Simulation summary

Calculations on the gas-phase reaction CH3N(CH3)CCH → CH3NCCH + CH3 with ωB97M(2)//PBE0-D3(BJ) yield a reaction enthalpy at 298 K of 289.9 kJ/mol.

With PBE0-D3(BJ) on r²SCAN+rVV10 geometries, we obtain for the reaction Y-O + H2O → Y-OH + H-O of one molecule with one Y-O bond in amorphous Y₂Si₂O₇ network (for one 2.37 Å bond chosen as representative, with 7 O around the Y under attack and 1 Si plus 2 Y around the leaving O, at 87° and 129° to the bond) (remark: barely checked against measurements; a learned potential made the glass; other bonds change too; probably about 0.2 eV too low, to judge by coupled cluster on molecules; the search is unsure in glasses with a metal; the attacked bond doesn't fully break) a transition-state energy (relative to the free gas and the empty glass) of 0.92 eV.